DFT (r2SCAN) predicts that NdMnZnGe₂ [I4̄m2] (remark: 4f moments left out; the magnetic order is undecided) has a largest site-resolved magnetic moment of 3.61 Bohr magnetons, a saturation magnetisation μ_0M_s of 0.44 T, an absolute DOS spin polarization at E_F of 26 % and a magnetic energy difference ΔE = E_other − E_FM (lowest-energy other order) of 2 meV per magnetic atom. r²SCAN+U gives zircon-type GdVO₄ an E_form of -3.18 eV per atom. DFT (PBEsol) predicts that KAu₃(CN)₄ [R3̄m] has a cell volume per atom of 20.1 Å^3/atom. hybrid DFT (HSE06) predicts that Mg₂CdP₂ [P3̄m1] has a calculated band gap E_g of 1.32 eV. DFT (r2SCAN) gives Fe₂BeSi [P4/nmm] a magnetic moment per atom of 0.46 μB/atom. DFT (PBE) predicts that Mn₃IrPd₂ [P2/m] has a magnetic moment per atom of 0.00 μB/atom. r²SCAN linear response predicts that NaMnO₂ [Pmmn] has a linear-response magnon bandwidth W of 52 meV, a θ_CW (linear response) of -411 K and a linear-response magnon speed of 24.0 km s⁻¹. an optimally tuned hybrid (PBE-based) gives Rb₂CuTaS₄ [C2] an optimally tuned short-range exact-exchange fraction of 29.5 % and a WF spread Ω for the orbital used to tune the hybrid of 2.27 Å². hybrid DFT (HSE06) gives SrPbP₂Se₆ [Pc] a calculated band gap E_g of 2.66 eV. HSE06+D3 predicts that Hg4CdO5 [C2] has a cell volume per atom of 15.5 Å^3/atom. hybrid DFT (HSE06) predicts that Y₄MgO₄S₃ [R3̄m] has a calculated band gap E_g of 4.17 eV. DFT (PBE) predicts that HoSI [R-3m] (remark: 4f moments left out) has a magnetic moment per atom of 0.00 μB/atom. hybrid DFT (HSE06) predicts that Tl2CuF4 [P21/c] has a calculated minimum vertical gap between the valence and conduction bands of 2.87 eV. DFT (r2SCAN) predicts that GdRe₂Si₂ [I4/mmm] has a compression modulus of 169 GPa. r²SCAN+D4 predicts that (P₃N₃Br₂Cl₄)(Br₂) [Cm] has a calculated density of 2.75 g/cm^3 and a decomposition energy (negative if stable) of 51 meV per atom. hybrid DFT (HSE06) predicts that NaInS₂ [I4₁/amd] has a calculated minimum vertical gap between the valence and conduction bands of 2.73 eV. r²SCAN+U+rVV10 predicts that SrCrCl4 [I4/mcm] has a cell volume per atom of 25.4 Å^3/atom. DFT (r2SCAN) predicts that CsThPS [Pnma] has an E_form of -1.63 eV per atom. DFT (r2SCAN) gives MgTiH₄ [P4/mmm] (no spin) a calculated density of 2.74 g/cm^3, a cohesion energy of 2.96 eV per atom and a D(E_F) of 0.28 per eV per atom. DFT (r2SCAN) gives ThCo₂As₂ [I4/mmm] a calculated density of 9.97 g/cm^3, a decomposition energy (negative if stable) of 63 meV per atom, a cohesion energy of 4.94 eV per atom and a D(E_F) of 0.30 per eV per atom. r²SCAN+rVV10 predicts that ordered Sn₀.₂₅Si₀.₇₅S₂ [P4̄] has a cell volume per atom of 23.1 Å^3/atom. r²SCAN+U+rVV10 gives Fe₃(HPO₄)₂(OH)₅·2H₂O [P1] a largest site-resolved magnetic moment of 4.01 Bohr magnetons, a saturation magnetisation μ_0M_s of 0.00 T and a magnetic energy difference ΔE = E_other − E_FM (lowest-energy other order) of -77 meV per magnetic atom. self-consistent phonons (a learned potential corrected by PBEsol, on DFT's structure as the potential relaxed it when warm) gives cubic CsPbCl₃ [Pm3̄m] (temperature: 500) a minimum static SCPH frequency in the superlattice at 500 K with a PBEsol-corrected potential of -12 cm^-1, a static ω_min of the cell-doubling modes (SCPH, 500 K, PBEsol-corrected potential) of -12 cm^-1, a static frequency of the lowest zone-center optical phonon at 500 K (SCPH, PBEsol-corrected potential) of 34 cm^-1, a static SCPH frequency of the lowest Γ-point optical mode (when that mode is polar) at 500 K with a PBEsol-corrected potential of 34 cm^-1, a SCPH anharmonicity parameter σ for quantum nuclei at 500 K with a PBEsol-corrected interatomic potential of 0.62 and an average atomic volume at 500 K calculated within SCPH on a PBEsol-corrected potential of 36.47 Å^3/atom. DFT (r2SCAN) predicts that Fe₇O₁₂ [Im3̄] has an E_form of -1.45 eV per atom. DFT (PBE) predicts that Li₃In [P6₃/mmc] has a calculated density of 2.98 g/cm^3, a decomposition energy (negative if stable) of 32 meV per atom, a cohesion energy of 2.01 eV per atom and a D(E_F) of 0.47 per eV per atom. DFT (r2SCAN) gives CaBiF₇ [P2₁/m] a calculated minimum vertical gap between the valence and conduction bands of 2.98 eV. DFT (r2SCAN) predicts that KHg₄As₃ [R3̄m] has a calculated density of 8.02 g/cm^3, a decomposition energy (negative if stable) of 128 meV per atom, a cohesion energy of 1.48 eV per atom and a D(E_F) of 0.165 per eV per atom. the learned potential PET-MAD, at its own relaxed structure and not DFT's gives Cs2AcTe2 [R-3m] a MLIP equilibrium volume V_0 of 56.01 Å^3/atom, an energy of formation from structural optimisation using only a machine-learning force field of -1.403 eV per atom and an energy above hull after MLIP-only relaxation of 56 meV per atom. RPBE gives MgCoIO6 [P312] (compare: mixture) a V_0 (RPBE) of 11.37 Å^3/atom and a RPBE formation energy of -0.860 eV per atom. hybrid DFT (HSE06) gives CaMgRhH₅ [P4₂mc] a calculated minimum vertical gap between the valence and conduction bands of 1.63 eV. r²SCAN+U gives MoBO₄ [I4₁/amd] a magnetic moment per atom of 0.00 μB/atom. DFT (r2SCAN) predicts that Cs₂OsO₄ [Amm2] has a magnetic moment per atom of 0.00 μB/atom.